Calculated properties

When CaIn2Pt2 (space group P2_1/m) is calculated with DFT-r2SCAN, the width of the photon-energy range with hyperbolic dispersion is 0.00 eV and the interband ε_2 averaged over 800–2500 nm is 36.
We ran r2SCAN+rVV10 on PaSe4Th3 (space group I4/mmm) and found that its width of the photon-energy range with hyperbolic dispersion is 0.00 eV and its interband ε_2 averaged over 800–2500 nm is 46.
We ran DFT-r2SCAN on Y6IrS5 (space group C2/m) and found that its width of the photon-energy range with hyperbolic dispersion is 0.00 eV and its interband ε_2 averaged over 800–2500 nm is 22.
When La2Si3Zn2 (space group Cmcm) is calculated with DFT-r2SCAN, the width of the photon-energy range with hyperbolic dispersion is 0.00 eV and the interband ε_2 averaged over 800–2500 nm is 48.
When AgPd4Sc3 (space group R-3m) is calculated with DFT-r2SCAN, the width of the photon-energy range with hyperbolic dispersion is 0.00 eV and the interband ε_2 averaged over 800–2500 nm is 26.
We ran DFT-r2SCAN on Al6Cu5Pd (space group Cmmm) and found that its width of the photon-energy range with hyperbolic dispersion is 0.00 eV and its interband ε_2 averaged over 800–2500 nm is 43.
When Cu3InLa2 (space group Fmmm) is calculated with DFT-r2SCAN, the width of the photon-energy range with hyperbolic dispersion is 0.00 eV and the interband ε_2 averaged over 800–2500 nm is 43.
When Zr6CoNi (space group I4/mmm) is calculated with DFT-r2SCAN, the width of the photon-energy range with hyperbolic dispersion is 0.00 eV and the interband ε_2 averaged over 800–2500 nm is 57.
When InIr2SnSr (space group P4/nmm) is calculated with DFT-r2SCAN, the width of the photon-energy range with hyperbolic dispersion is 0.00 eV and the interband ε_2 averaged over 800–2500 nm is 37.
We ran DFT-r2SCAN on BNdNi4 (space group P6/mmm) and found that its width of the photon-energy range with hyperbolic dispersion is 0.00 eV and its interband ε_2 averaged over 800–2500 nm is 45.
We ran DFT-r2SCAN on Ni6Si4Sr (space group P-6m2) and found that its width of the photon-energy range with hyperbolic dispersion is 0.00 eV and its interband ε_2 averaged over 800–2500 nm is 38.
When TaO2 (space group I41/amd) is calculated with DFT-r2SCAN, the width of the photon-energy range with hyperbolic dispersion is 1.47 eV and the interband ε_2 averaged over 800–2500 nm is 0.86.